First-principles data

PBEsol run on trigonal Ba2PbTe3 [P-3m1], -1% (0001) biaxial strain finished: theoretical min. direct gap = 1.700 eV
PBEsol run on tetragonal Al4CN2S [I-42m] finished: theoretical min. direct gap = 0.867 eV